Computed values

Within PBEsol + Boltzmann transport, Al-terminated θ-CuAl2(110) with 16.0 O atoms per nm², deposited at random and annealed (mean of 2 samples, cut with its top layer 1.35 Å above the next (Al) layer, termination variant 1, 163 Å² surface cell) (remark: the same calculation in r2SCAN missed its lab check on pure metals) is found to have a surface diffuseness 1 − p (0 = fully specular) of 0.702, a surface-scattering contribution to the resistivity–thickness product per surface, thick-film limit, averaged over current directions of 8.77 μΩ cm nm, a surface-scattering contribution to the resistivity–thickness product per surface, thick-film limit, current along [001] of 8.49 μΩ cm nm and a surface-scattering contribution to the resistivity–thickness product per surface, thick-film limit, current along [1-10] of 9.03 μΩ cm nm.
flat, uncovered (101) face of Hf2Si in the CuAl2 structure, ending in a layer of Hf atoms (cut with its top layer 0.38 Å above the next (Si) layer, primitive surface cell) was studied in LAK + Boltzmann transport (remark: the same calculation in r2SCAN missed its lab check on pure metals), where its surface diffuseness 1 − p (0 = fully specular) equals 0.664, its surface-scattering contribution to the resistivity–thickness product per surface, thick-film limit, averaged over current directions equals 43.14 μΩ cm nm, its surface-scattering contribution to the resistivity–thickness product per surface, thick-film limit, current along [010] equals 34.68 μΩ cm nm, its surface-scattering contribution to the resistivity–thickness product per surface, thick-film limit, current along [10-1] equals 51.28 μΩ cm nm, its surface diffuseness 1 − p of the unrelaxed structure (0 = fully specular) equals 0.675 and its dρ/d(1/t) per surface in the thick-film limit for specularity parameter p = 0 equals 64.93 μΩ cm nm.
Within PBEsol + Boltzmann transport, thin Rh2O3 layer, melted and quenched, on top of an fcc-Rh(100) surface (layer of 43 atoms per nm², mean of 2 samples, 116 Å² surface cell) (remark: the same calculation in r2SCAN missed its lab check; a learned potential made the layer) is found to have a surface diffuseness 1 − p (0 = fully specular) of 0.867 and a (ρ_film − ρ0)·t/2 for a thick film with two identical surfaces of 5.81 μΩ cm nm.
Within r2SCAN + Boltzmann transport, ideal flat ZrAl(001) surface in the CrB-type phase, free of adsorbates (primitive surface cell) (remark: this method missed its lab check on pure metals) is found to have a surface diffuseness 1 − p (0 = fully specular) of 0.057, a surface-scattering contribution to the resistivity–thickness product per surface, thick-film limit, averaged over current directions of 1.27 μΩ cm nm, a surface-scattering contribution to the resistivity–thickness product per surface, thick-film limit, current along [100] of 0.37 μΩ cm nm, a surface-scattering contribution to the resistivity–thickness product per surface, thick-film limit, current along [010] of 2.17 μΩ cm nm, a surface diffuseness 1 − p of the unrelaxed structure (0 = fully specular) of 0.065 and a dρ/d(1/t) per surface in the thick-film limit for specularity parameter p = 0 of 22.35 μΩ cm nm.
Within LAK + Boltzmann transport, a (110)-oriented Os2Al3-type Ru2Al3 surface with extra Ru2Al3 lattice sites filled at random to a coverage of 0.5 monolayer (mean of 2 samples, 155 Å² surface cell) (remark: the same calculation in r2SCAN missed its lab check on pure metals) is found to have a surface diffuseness 1 − p (0 = fully specular) of 0.824, a surface-scattering contribution to the resistivity–thickness product per surface, thick-film limit, averaged over current directions of 42.27 μΩ cm nm, a surface-scattering contribution to the resistivity–thickness product per surface, thick-film limit, current along [1-10] of 26.58 μΩ cm nm and a surface-scattering contribution to the resistivity–thickness product per surface, thick-film limit, current along [001] of 57.96 μΩ cm nm.
MnP-type PtSi(010) with one adsorbed Cl atom per cell (134 Å² surface cell) was studied in r2SCAN + Boltzmann transport (remark: this method missed its lab check on pure metals), where its surface diffuseness 1 − p (0 = fully specular) equals 0.552, its surface-scattering contribution to the resistivity–thickness product per surface, thick-film limit, averaged over current directions equals 16.07 μΩ cm nm, its surface-scattering contribution to the resistivity–thickness product per surface, thick-film limit, current along [100] equals 17.21 μΩ cm nm, its surface-scattering contribution to the resistivity–thickness product per surface, thick-film limit, current along [001] equals 14.90 μΩ cm nm, its diffuse electron scattering cross section per defect equals 32.8 Å² and its defect contribution to resistivity times film thickness, relative to the clean surface and normalized to 1 defect/nm² equals 9.54 μΩ cm nm.
Within LAK + Boltzmann transport, D022 Al3Hf(112) with a flat, clean surface (primitive surface cell) (remark: the same calculation in r2SCAN missed its lab check on pure metals) is found to have a surface diffuseness 1 − p (0 = fully specular) of 0.712, a surface-scattering contribution to the resistivity–thickness product per surface, thick-film limit, averaged over current directions of 18.83 μΩ cm nm, a surface-scattering contribution to the resistivity–thickness product per surface, thick-film limit, current along [11-1] of 19.90 μΩ cm nm, a surface-scattering contribution to the resistivity–thickness product per surface, thick-film limit, current along [1-10] of 17.74 μΩ cm nm, a surface diffuseness 1 − p of the unrelaxed structure (0 = fully specular) of 0.710 and a dρ/d(1/t) per surface in the thick-film limit for specularity parameter p = 0 of 26.44 μΩ cm nm.
Within LAK + Boltzmann transport, fcc Ir(100) with an ordered adlayer of one H atom per primitive surface cell (primitive surface cell) (remark: the same calculation in r2SCAN missed its lab check; the layer's order was imposed; the layer has no moiré or disorder to scatter from) is found to have a surface diffuseness 1 − p (0 = fully specular) of 0.224 and a (ρ_film − ρ0)·t/2 for a thick film with two identical surfaces of 1.68 μΩ cm nm.
Al/Zr-terminated L12 Zr3Al(100) with a flat, clean surface (primitive surface cell) was studied in LAK + Boltzmann transport (remark: the same calculation in r2SCAN missed its lab check on pure metals), where its surface diffuseness 1 − p (0 = fully specular) equals 0.188, its (ρ_film − ρ0)·t/2 for a thick film with two identical surfaces equals 5.28 μΩ cm nm, its surface diffuseness 1 − p of the unrelaxed structure (0 = fully specular) equals 0.180 and its dρ/d(1/t) per surface in the thick-film limit for specularity parameter p = 0 equals 28.05 μΩ cm nm.
Si-terminated C54 TiSi2(010) roughened by a half-monolayer strip of its own atoms between two straight steps (cut with its top layer 0.72 Å above the next (Ti) layer, steps about 12.8 Å apart, 122 Å² surface cell, with a the shortest axis and c the longest) was studied in r2SCAN + Boltzmann transport (remark: this method missed its lab check on pure metals; the bare face reconstructs in this cell), where its surface diffuseness 1 − p (0 = fully specular) equals 0.561, its surface-scattering contribution to the resistivity–thickness product per surface, thick-film limit, averaged over current directions equals 10.85 μΩ cm nm, its size-effect resistivity increase × thickness for one surface (thick film, J ∥ [100], J ∥ steps) equals 5.88 μΩ cm nm and its per-surface coefficient of the 1/thickness term in thick-film resistivity along [001], across the steps equals 16.09 μΩ cm nm.
Within r2SCAN + Boltzmann transport, O-adsorbed fcc Cu(100), 1 O atom per simulation cell (102 Å² surface cell) (remark: this method missed its lab check) is found to have a surface diffuseness 1 − p (0 = fully specular) of 0.374, a (ρ_film − ρ0)·t/2 for a thick film with two identical surfaces of 4.27 μΩ cm nm, a diffuse electron scattering cross section per defect of 37.6 Å² and a defect contribution to resistivity times film thickness, relative to the clean surface and normalized to 1 defect/nm² of 4.29 μΩ cm nm.
thin Al2O3 layer, melted and quenched, on top of an fcc-Ir(111) surface (layer of 49 atoms per nm², mean of 2 samples, 102 Å² surface cell) was studied in PBEsol + Boltzmann transport (remark: the same calculation in r2SCAN missed its lab check; a learned potential made the layer), where its surface diffuseness 1 − p (0 = fully specular) equals 0.792 and its (ρ_film − ρ0)·t/2 for a thick film with two identical surfaces equals 4.65 μΩ cm nm.
flat, uncovered (100) face of RhSi in the MnP structure, ending in a layer of Si atoms (cut with its top layer 0.73 Å above the next (Si) layer, primitive surface cell) was studied in r2SCAN + Boltzmann transport (remark: this method missed its lab check on pure metals), where its surface diffuseness 1 − p (0 = fully specular) equals 0.673, its surface-scattering contribution to the resistivity–thickness product per surface, thick-film limit, averaged over current directions equals 16.33 μΩ cm nm, its surface-scattering contribution to the resistivity–thickness product per surface, thick-film limit, current along [010] equals 7.05 μΩ cm nm, its surface-scattering contribution to the resistivity–thickness product per surface, thick-film limit, current along [001] equals 25.55 μΩ cm nm, its surface diffuseness 1 − p of the unrelaxed structure (0 = fully specular) equals 0.736 and its dρ/d(1/t) per surface in the thick-film limit for specularity parameter p = 0 equals 24.26 μΩ cm nm.
Within LAK + Boltzmann transport, L12 Al3Li(111) under a thin melt-quenched TiN layer (layer of 43 atoms per nm², mean of 2 samples, 111 Å² surface cell) (remark: the same calculation in r2SCAN missed its lab check on pure metals; a learned potential made the layer; so thin a layer can crystallize, which makes the result depend on the cell) is found to have a surface diffuseness 1 − p (0 = fully specular) of 0.891 and a (ρ_film − ρ0)·t/2 for a thick film with two identical surfaces of 13.14 μΩ cm nm.
CsCl-structured NiAl(110) dosed with 7.5 O atoms per nm² at random positions and annealed (mean of 2 samples, 93 Å² surface cell) was studied in r2SCAN + Boltzmann transport (remark: this method missed its lab check on pure metals), where its surface diffuseness 1 − p (0 = fully specular) equals 0.909, its surface-scattering contribution to the resistivity–thickness product per surface, thick-film limit, averaged over current directions equals 12.58 μΩ cm nm, its surface-scattering contribution to the resistivity–thickness product per surface, thick-film limit, current along [001] equals 8.58 μΩ cm nm and its surface-scattering contribution to the resistivity–thickness product per surface, thick-film limit, current along [1-10] equals 16.60 μΩ cm nm.
Within PBEsol + Boltzmann transport, CsCl-type NiAl(110) under a thin melt-quenched SiO2 layer deposited with about 4 extra O atoms per nm² (layer of 43 atoms per nm², mean of 2 samples, 93 Å² surface cell) (remark: the same calculation in r2SCAN missed its lab check on pure metals; a learned potential made the layer) is found to have a surface diffuseness 1 − p (0 = fully specular) of 0.777, a surface-scattering contribution to the resistivity–thickness product per surface, thick-film limit, averaged over current directions of 10.70 μΩ cm nm, a surface-scattering contribution to the resistivity–thickness product per surface, thick-film limit, current along [001] of 8.13 μΩ cm nm and a surface-scattering contribution to the resistivity–thickness product per surface, thick-film limit, current along [1-10] of 13.28 μΩ cm nm.
Within PBEsol + Boltzmann transport, D019 Al3Y(0001) with 16.0 O atoms per nm², deposited at random and annealed (mean of 2 samples, 137 Å² surface cell) (remark: the same calculation in r2SCAN missed its lab check on pure metals) is found to have a surface diffuseness 1 − p (0 = fully specular) of 0.664 and a (ρ_film − ρ0)·t/2 for a thick film with two identical surfaces of 40.45 μΩ cm nm.
flat, uncovered (100) face of ScAl in the CsCl structure, ending in a layer of Al atoms (primitive surface cell) was studied in LAK + Boltzmann transport (remark: the same calculation in r2SCAN missed its lab check on pure metals), where its surface diffuseness 1 − p (0 = fully specular) equals 0.023, its (ρ_film − ρ0)·t/2 for a thick film with two identical surfaces equals 0.85 μΩ cm nm, its surface diffuseness 1 − p of the unrelaxed structure (0 = fully specular) equals 0.081 and its dρ/d(1/t) per surface in the thick-film limit for specularity parameter p = 0 equals 36.74 μΩ cm nm.
thin TaN layer, melted and quenched, on top of an fcc-Cu(100) surface (layer of 45 atoms per nm², mean of 2 samples, 102 Å² surface cell) was studied in r2SCAN + Boltzmann transport (remark: this method missed its lab check; a learned potential made the layer), where its surface diffuseness 1 − p (0 = fully specular) equals 1.022 and its (ρ_film − ρ0)·t/2 for a thick film with two identical surfaces equals 11.66 μΩ cm nm.
Within LAK + Boltzmann transport, Al-terminated CsCl-type NiAl(100) under a thin melt-quenched Al2O3 layer (layer of 50 atoms per nm², mean of 2 samples, 131 Å² surface cell) (remark: the same calculation in r2SCAN missed its lab check on pure metals; a learned potential made the layer) is found to have a surface diffuseness 1 − p (0 = fully specular) of 0.665 and a (ρ_film − ρ0)·t/2 for a thick film with two identical surfaces of 7.50 μΩ cm nm.
Al-terminated L12 Al3Sc(100) with one adsorbed Cl atom per cell (134 Å² surface cell) was studied in PBEsol + Boltzmann transport (remark: the same calculation in r2SCAN missed its lab check on pure metals), where its surface diffuseness 1 − p (0 = fully specular) equals 0.155, its (ρ_film − ρ0)·t/2 for a thick film with two identical surfaces equals 4.13 μΩ cm nm, its diffuse electron scattering cross section per defect equals 18.2 Å² and its defect contribution to resistivity times film thickness, relative to the clean surface and normalized to 1 defect/nm² equals 4.84 μΩ cm nm.
bcc W(110) roughened by a two-layer-high mound of about one monolayer of its own atoms (114 Å² surface cell) was studied in PBEsol + SOC + Boltzmann transport (remark: the same calculation in r2SCAN missed its lab check), where its surface diffuseness 1 − p (0 = fully specular) equals 0.719, its surface-scattering contribution to the resistivity–thickness product per surface, thick-film limit, averaged over current directions equals 11.33 μΩ cm nm, its surface-scattering contribution to the resistivity–thickness product per surface, thick-film limit, current along [001] equals 13.37 μΩ cm nm and its surface-scattering contribution to the resistivity–thickness product per surface, thick-film limit, current along [1-10] equals 9.29 μΩ cm nm.
flat, uncovered (110) face of CaSi in the CrB structure, ending in a layer of Si atoms (cut with its top layer 0.57 Å above the next (Si) layer, primitive surface cell) was studied in r2SCAN + Boltzmann transport (remark: this method missed its lab check on pure metals), where its surface diffuseness 1 − p (0 = fully specular) equals 0.498, its surface-scattering contribution to the resistivity–thickness product per surface, thick-film limit, averaged over current directions equals 32.92 μΩ cm nm, its surface-scattering contribution to the resistivity–thickness product per surface, thick-film limit, current along [001] equals 3.95 μΩ cm nm, its surface-scattering contribution to the resistivity–thickness product per surface, thick-film limit, current along [1-10] equals 61.90 μΩ cm nm, its surface diffuseness 1 − p of the unrelaxed structure (0 = fully specular) equals 0.527 and its dρ/d(1/t) per surface in the thick-film limit for specularity parameter p = 0 equals 66.09 μΩ cm nm.
Within LAK + Boltzmann transport, Co/Si-terminated B20 CoSi(100) with a flat, clean surface (cut with its top layer 0.87 Å above the next (Co/Si) layer, primitive surface cell) (remark: the same calculation in r2SCAN missed its lab check on pure metals; leaves out conduction by topological surface states) is found to have a surface diffuseness 1 − p (0 = fully specular) of 0.151, a surface-scattering contribution to the resistivity–thickness product per surface, thick-film limit, averaged over current directions of 35.31 μΩ cm nm, a single-surface contribution to Δρ·d in a thick film with current along the better-conducting of two orthogonal in-plane axes of 32.52 μΩ cm nm, a resistivity increase times film thickness per surface in the thick-film limit, for current along the more resistive of two perpendicular surface axes of 38.10 μΩ cm nm, a surface diffuseness 1 − p of the unrelaxed structure (0 = fully specular) of 0.146 and a dρ/d(1/t) per surface in the thick-film limit for specularity parameter p = 0 of 233.33 μΩ cm nm.